gaseous Hf(SiH3)4⁺, doublet, rearranged, cation of: tetrakis(silyl)hafnium by ωB97X-D3(BJ) => q_Hirshfeld(Hf) 0.53 e, integrated spin density on the Hf atom (Hirshfeld partitioning) 0.61